Compound, Space group, Functional, Result
C11H18O3S2, C2, r2SCAN+rVV10, rate of change of the band gap with pressure -15.9 meV/GPa; calculated band gap volume deformation potential 0.18 eV; calculated hydrostatic deformation potential of the lowest direct gap (dE/d ln V) 0.16 eV; incompressibility K 11.2 GPa
Zr2Pd2Ag, P4/mbm, r2SCAN, compression modulus 138 GPa
Ti2S3, P2_1/m, r2SCAN, calculated band-gap energy 0.00 eV
Sc3Ga, Immm, r2SCAN, real part of the dielectric function at 633 nm 0.95; ε2 at 633 nm 19